## interstitial O atom in the vicinity of the a-SiO<sub>2</sub>/a-InGaZnO<sub>4</sub> interface, 3.7 Å into the amorphous InGaZnO4 from interface 1, bonded to 1 O at charge +2, bonded to 2 Ga + 1 In at charge -2
TASK results
remark: one site in one model; shallow levels aren't counted; includes a wider rearrangement of the stack; the defect moves or rebonds away from this site; its depth differs with its charge
stable charge with the Fermi level at the VBM of amorphous InGaZnO4: 2 e
stable charge with the Fermi level at the CBM of amorphous InGaZnO4: -2 e